{"formula": "spinel ZnV2O4", "xc": "r2SCAN+rVV10", "remark": "not the ground state", "magnetic moment [μB per atom]": 0.57}
{"formula": "RuAu3", "sg": "#187", "xc": "HSE06 hybrid DFT", "magnetic moment [μB per atom]": 0.50}
{"formula": "PdMn7", "sg": "Fm-3m", "case": "-2% biaxial strain in the (001) plane", "xc": "r2SCAN meta-GGA", "remark": "doubtful: the cells may be in different spin or electronic states, so their differences needn't come from the stated change", "magnetic moment [μB per atom]": 3.44}
{"formula": "TiPdIn", "sg": "#63", "xc": "DFT-LDA", "magnetic moment [μB per atom]": 0.07}